Simulation summary

At the vdW-DF-C09 level, a neutral calcium-on-indium antisite in cubic CaCu4In in F-43m, No. 216 (24-atom cell, from the pure elements) (remark: doubtful: it includes the strain energy of another functional's geometry) shows a formation energy E_f of 0.6 eV.